Simulation summary

Si2GeO6 [No. 5], +0.8% (001) biaxial strain by GLLB-SC (remark: doubtful) -> hole mass (harmonic mean over directions) 4.043 m_e
MoReS2Se2 [P-6m2], +0.5% biaxial strain in the (0001) plane by r²SCAN+rVV10 -> density of states within about 0.2 eV of the Fermi level 0.502 states/eV per atom